Calculated properties

Sc$_{6}$RuGe$_{2}$ (P$\bar{6}$2m) by r2SCAN -> electric field gradient V$_{zz}$ at Ru 6.73 ×10²¹ V/m², EFG asymmetry parameter η at the Ru site 0.00, Ru quadrupolar coupling constant C$_{Q}$ (absolute value) 74.9 MHz, highest-frequency Ru NQR line 22.5 MHz, electric field gradient V$_{zz}$ at Ge 1.97 ×10²¹ V/m², EFG asymmetry parameter η at the Ge site 0.00
Li$_{4}$FeSbO$_{6}$ (C2) by r2SCAN+U -> electric field gradient V$_{zz}$ at Fe 1.65 ×10²¹ V/m², EFG asymmetry parameter η at the Fe site 0.09, electric field gradient V$_{zz}$ at Sb -1.75 ×10²¹ V/m², EFG asymmetry parameter η at the Sb site 0.77, Sb quadrupolar coupling constant C$_{Q}$ (absolute value) 23.0 MHz, highest-frequency Sb NQR line 6.31 MHz